Calculated properties

m-hafnium dioxide, (Mg_Hf–V_O) defect complex, charge -1, spin 1/2, on the O site with 3 Hf at a mean 2.08 Å, about C1 symmetry, nucleus: O with 3 Hf at 2.08 to 2.21 Å and 1 Mg at 2.33 Å, 4.43 Å from the atom with the most spin by r2SCAN on HSE06 geometries (remark: in a test radical the isotropic part was over 25% off the all-electron value) => ¹⁷O A_iso -17.1 MHz, ¹⁷O axial hyperfine parameter b with A∥ = a + 2b -4.34 MHz
alpha-quartz silicon dioxide (#154), (F_O–Sn_Si) defect complex, charge 0, spin 1/2, about C1 symmetry, nucleus: O with 1 Si at 1.59 Å and 1 Sn at 1.97 Å, 1.97 Å from the atom with the most spin by DD-PBE0 on HSE06 geometries => ¹⁷O A_iso -51.8 MHz, ¹⁷O axial hyperfine parameter b with A∥ = a + 2b -16.5 MHz, ¹⁷O quadrupolar coupling constant CQ -4.96 MHz, spin-up minus spin-down electron count in the atom's Voronoi cell 0.091 electrons